ordered PbZr0.5Ti0.5O3 [R3m], Cl(O), 9b site, 1 Ti and 1 Zr neighbors at an average distance of 2.05 Å by HSE06 (remark: this charge state isn't settled) => distance between Cl and its nearest neighbor Ti in the +1 charge state 2.35 angstrom, chlorine displacement from the lattice site in the +1 charge state 0.23 angstrom, distance between Cl and its nearest neighbor Ti in the 0 charge state 2.29 angstrom, chlorine displacement from the lattice site in the 0 charge state 0.26 angstrom
rhombohedral barium titanate, Cl(i) by DD-RSH-CAM (remark: the guest may have taken a host atom's site; this charge state isn't settled) => distance between Cl and its nearest neighbor Ti in the +1 charge state 2.38 angstrom, distance between Cl and its nearest neighbor Ti in the -1 charge state 2.39 angstrom